Simulation summary

With HSE06 ΔSCF on r2SCAN geometries, we obtain for a pair made of antimony at the silicon position and an interstitial oxygen atom in zinc-blende Si₀.₅Ge₀.₅ (space group No. 216) (an ordered alloy, charge -1, atom: Ge with 3 Si at 2.37 to 2.39 Å, 1 Sb at 2.63 Å and 1 O at 2.93 Å, 2.6 Å from the defect) (remark: such values missed their lab check; one k-point can split like atoms by about 0.3 eV) a Ge 2p core-electron binding energy shift (ΔCEBE) relative to the pristine lattice of -0.20 eV.

With r2SCAN ΔSCF on HSE06 geometries, we obtain for a Ge atom (bonded to 3 Si at 2.38 to 2.42 Å and 1 Ge at 2.43 Å; 3.8 Å from the defect's centre; 0.7 Å into the Si0.5Ge0.5 from the interface) at a Ge vacancy (charge -1; spin moment 1 μB; 3.5 Å into the Si0.5Ge0.5 from the interface) in a stack of coherent Si₀.₅Ge₀.₅/Si(001) heterostructure with Si₀.₅Ge₀.₅ strained to the substrate (remark: atoms' shifts narrowly missed their lab check; one small model of the interface; the mean of any spin-split line) a Ge 2p CLS vs. the same atom with the defect absent of -0.33 eV.

Calculations on an antimony-vacancy complex in diamond-cubic Ge (at the measured lattice, charge -3, atom: Ge with 4 Ge at 2.49 to 3.20 Å, 2.0 Å from the defect) with PBEsol ΔSCF on r2SCAN geometries (remark: such values missed their lab check; one k-point can split like atoms by about 0.3 eV) yield a Ge 2p core-electron binding energy shift (ΔCEBE) relative to the pristine lattice of -1.09 eV.